Computed values

compound; space group; case; theory; E_f [eV]
SrMg6Al2; P4/mmm; neutral Al vacancy, 72-atom cell, from the pure elements; MACE-MPA-0 (machine-learned potential); 0.61